crystal, space group, case, theory, result
HgGa4As4Se, "R3m, rhombohedral", [1-100] axis strained uniaxially by +2.4%, HSE, "computed smallest direct gap 0.835 eV; energy relative to the unstrained cell 4.217 meV/atom; uniaxial stress, positive in tension 2.418 GPa"
Sn2CdHgSe4, P2/m, -, BLYP, density of states within about 0.2 eV of the Fermi level 0.149 states/eV per atom